According to r2SCAN on HSE06 geometries, W_i in wurtzite gallium nitride (space group P6_3mc) (charge +3, spin 1/2, about Cs symmetry, nucleus: Ga with 4 N at 1.90 to 1.97 Å, 2.95 Å from the atom with the most spin, mean of 2 alike) has a ⁶⁹Ga quadrupole coupling constant of -23.8 MHz and a Voronoi atomic spin population ρ of 0.012 electrons.